DFT results

Q: What does r²SCAN give for interstitial B at the Si-terminated CoSi2(111)/Ru(0001) coincidence interface (one solute atom per 0.86 nm², matched at 7:13 surface cells, rotated by 5.2°, Ru strained by 2% and 2%) (remark: not checked against measurements; an idealized interface, with no sites tried inside the Ru; it's nearly two separate defects in one place; on the faces it's nearly two separate defects; the conductor would break within itself first)?
A: The free-surface segregation energy from its most stable form, which pushes one Co off its site into an interstice, in bulk CoSi2 (negative if bound) (solute on the Ru fracture surface) is -1.23 eV.